First-principles data

wurtzite ZnO, S-S pair (S_O–S_O), charge +1, spin 1/2, about Cs symmetry, nucleus: Zn with 2 O at 1.89 Å and 2 S at 2.27 Å, 2.27 Å from the atom with the most spin; r²SCAN on HSE06 geometries (remark: this charge is never the stable one; the sign means little, as η is near 1); quadrupole coupling constant of ⁶⁷Zn -31.4 MHz